Simulation summary

Calculations on strontium zirconate (SrZrO3) (Cm) with DFT (PBE) yield a mean distance d_avg of the 7 nearest atoms from the Sr site of 2.620 angstrom.